Calculated properties

With optB88-vdW//r²SCAN+rVV10, we obtain for the reaction WF6 → WF5* + F* at a full inhibitor layer of acetic acid (bound by AcOH + NH2* → C2H3O2* + NH3; 4.3 per nm²) on amorphous Si3N4 with 4.3 NH2 and 4.3 NH per nm² (1.16 nm² cell) (remark: not checked against measurements; its edge-sharing tetrahedra may be unusually reactive; one patch of a glass that a learned potential made; the slab has a lower form) a ΔE‡ relative to the separated reactants of -0.23 eV, an activation energy Ea referenced to the adsorbed state of 0.34 eV, a ΔETS, inhibited minus uninhibited surface, each at its best site of 0.24 eV and a reaction energy with the products still adsorbed, referenced to the separated reactants of -0.89 eV.